Experiment gives unstrained Nb2O5 (amorphous) a band gap of 3.4 eV. With vdW-DF-C09, we obtain for Nb2O5 (Pmma) ((001) biaxial strain, ε = -1%) a calculated VBM–CBM gap of 1.24 eV.
With BLYP, we obtain for CoN (F-43m) a V/N of 10.0 Å³/atom.
With SevenNet-l3i5 (machine-learned potential), we obtain for CrPt12Sn3 (P4/mmm) a lowest q = 0 optical phonon frequency ν_opt (minus sign if imaginary) of 28.75 cm-1.
Calculations on Fe4Pt3Ni (Pmmm) with SCAN yield a formation energy per atom of -0.41 eV per atom.
With PET-OMAD-S (machine-learned potential), we obtain for NbMo (Pm-3m) (uniaxially strained by -3% along [110]) a ΔE vs. the undeformed cell of 6.627 meV/atom and a uniaxial stress σ (positive in tension) of -4.417 GPa.
With DFT-LDA, we obtain for TiMo2CrN4 (P3m1) (remark: doubtful: it includes the strain energy of another functional's geometry) a formation energy per atom of -1.09 eV per atom.
Calculations on Ti3Ru2Pt (P4/mmm) (on the lattice of Sc3Ru2Pt) with OFR2 yield a N(E) within ~0.2 eV of EF of 1.028 states/eV per atom.
With PET-OMAD-S (machine-learned potential), we obtain for Nb4Al3 (P6/mmm) an elastic tensor component C44 of 80.05 GPa, a νH of 0.256, a vL (polycrystal) of 6.367 km s⁻¹, a shear sound speed (polycrystalline) of 3.644 km s⁻¹ and an elastic-constant Debye temperature TD of 474.0 K.